Calculated properties

When Ag3O4V in P-42_1c is calculated with r2SCAN, the magnetic moment is 0.00 μB per atom.
When Lu2Ta3ReRu8OsSn5 in Pmm2 is calculated with r2SCAN, the magnetic moment is 0.00 μB per atom.
When Fe3Sb2 in P-6m2 is calculated with r²SCAN+rVV10, the magnetic moment is 1.50 μB per atom.
We ran r²SCAN+rVV10 on CrH3 in R-3c and found that its magnetic moment is 0.00 μB per atom.